{"formula": "In3P2As", "sg": "I-4m2", "case": "Te substituting for As, 1 in 5", "xc": "DFT (PBEsol)", "substitution energy [eV]": 0.66}
{"formula": "TiMoSi", "sg": "Ima2", "case": "Ge substituting for Si, 1 in 8", "xc": "DFT (PBE)", "substitution energy [eV]": 0.75}
{"formula": "AlGaInP₃", "sg": "P3m1", "case": "Zn atom occupying an Al lattice site (Zn_{Al}) (site 1 of 2), 1 of 6 replaced", "xc": "DFT-LDA", "substitution energy [eV]": 1.29}
{"formula": "Hf₄C₃N", "sg": "P4/mmm", "case": "Cl atom occupying a N lattice site (Cl_{N}), biaxial ε∥ = +1.6% on (001), doping level 1/4", "xc": "DFT (PBE)", "remark": "doubtful", "substitution energy [eV]": 3.14}
{"formula": "Ti₃Hf₃C₂N₄", "sg": "Cm", "case": "Sn atom occupying a Ti lattice site (Sn_{Ti}) (next to 1 C and 5 N), 1 of 9 replaced", "xc": "r2SCAN meta-GGA", "substitution energy [eV]": 6.20}
{"formula": "NbTa₄C₅", "sg": "C2/m", "case": "Ti atom occupying a Ta lattice site (Ti_{Ta}) (site 2 of 2), 1 of 12 replaced", "xc": "r2SCAN meta-GGA", "substitution energy [eV]": -1.03}
{"formula": "rock salt HfN", "case": "Nb atom occupying a Hf lattice site (Nb_{Hf}), 1 of 27 replaced", "xc": "r2SCAN meta-GGA", "remark": "doubtful", "substitution energy [eV]": 1.31}
{"formula": "C14 Al₂Zr", "sg": "P6₃/mmc", "case": "Cd atom occupying an Al lattice site (Cd_{Al}) (site 1 of 2), 1 of 24 replaced", "xc": "MACE-MPA-0 (machine-learned potential)", "substitution energy [eV]": 0.93}
{"formula": "NbN", "sg": "P-3m1", "case": "O atom occupying a N lattice site (O_{N}), 1 of 18 replaced", "xc": "r2SCAN meta-GGA", "substitution energy [eV]": -1.65}
{"formula": "TiSiC₂", "sg": "P3m1", "case": "N atom occupying a C lattice site (N_{C}) (next to 1 Si and 3 Ti), -1.5% biaxial strain in the (0001) plane (indexed on the ordered cell), 1 in 16", "xc": "DFT (PBEsol)", "substitution energy [eV]": -2.76}
{"formula": "pilsenite (Bi4Te3)", "sg": "R-3m", "case": "P substituting for Te (3-fold site), 1 in 12", "xc": "r²SCAN+rVV10", "substitution energy [eV]": 0.89}
{"formula": "wurtzite AlP", "sg": "P63mc", "case": "S substituting for P, 1 in 18", "xc": "DFT (PBE)", "remark": "doubtful: it includes the strain energy of another functional's geometry", "substitution energy [eV]": 0.55}
{"formula": "Mo3ReS8", "sg": "Pmm2", "case": "As substituting for S (site 4 of 4), 1 in 16", "xc": "PBE+D3(BJ)", "substitution energy [eV]": 1.43}
{"formula": "cuprite (Cu₂O)", "case": "Zn atom occupying a Cu lattice site (Zn_{Cu}), 1 of 16 replaced", "xc": "DFT (PBEsol)", "substitution energy [eV]": 0.17}
{"formula": "TaSiAs", "sg": "P4/nmm", "case": "Hf substituting for Ta, 1 in 8", "xc": "DFT (PBEsol)", "substitution energy [eV]": -0.64}
{"formula": "SnSi₂Ge₃", "sg": "P3m1", "case": "Bi atom occupying a Sn lattice site (Bi_{Sn}), 1 of 4 replaced", "xc": "DFT-LDA", "remark": "doubtful: it includes the strain energy of another functional's geometry", "substitution energy [eV]": 0.94}
{"formula": "Cr₄NbTa", "sg": "F-43m", "case": "Mn atom occupying a Ta lattice site (Mn_{Ta}), 1 of 4 replaced", "xc": "vdW-DF-C09", "remark": "doubtful: it includes the strain energy of another functional's geometry", "substitution energy [eV]": 1.10}
{"formula": "Hg4Se3Te", "sg": "P3m1", "case": "Ag substituting for Hg (site 1 of 4), 1 in 16", "xc": "r²SCAN+D3(BJ)", "remark": "doubtful: it includes the strain energy of another functional's geometry", "substitution energy [eV]": 0.42}
{"formula": "Ga₂PSb", "sg": "P3m1", "case": "Mg atom occupying a Ga lattice site (Mg_{Ga}) (next to 3 P and 1 Sb), 1 of 18 replaced", "xc": "BLYP", "remark": "doubtful: it includes the strain energy of another functional's geometry", "substitution energy [eV]": -0.99}
{"formula": "ZnGeN₂", "sg": "R3m", "case": "O atom occupying a N lattice site (O_{N}) (next to 1 Ge and 3 Zn), -0.8% biaxial strain in the (0001) plane (indexed on the ordered cell), 1 in 14", "xc": "DFT (PBEsol)", "substitution energy [eV]": -2.23}
{"formula": "Ga₂BaH₂", "sg": "P-3m1", "case": "Al atom occupying a Ga lattice site (Al_{Ga}), 1 of 12 replaced", "xc": "DFT (PBEsol)", "substitution energy [eV]": 0.25}
{"formula": "In2GaAs3", "sg": "I-4m2", "case": "Se substituting for As (next to 2 Ga and 2 In), 1 in 15", "xc": "PET-OMAD-S+D3(BJ) (machine-learned potential)", "substitution energy [eV]": -0.45}
{"formula": "AlGa₂As₃", "sg": "P3m1", "case": "Bi atom occupying an As lattice site (Bi_{As}) (next to 4 Ga), 1 of 12 replaced", "xc": "r²SCAN+D3(BJ)", "remark": "doubtful: it includes the strain energy of another functional's geometry", "substitution energy [eV]": 1.34}
{"formula": "In₄SbAs₃", "sg": "P-43m", "case": "Se atom occupying a Sb lattice site (Se_{Sb}), 1 of 4 replaced", "xc": "PET-OMAD-S (machine-learned potential)", "substitution energy [eV]": -0.90}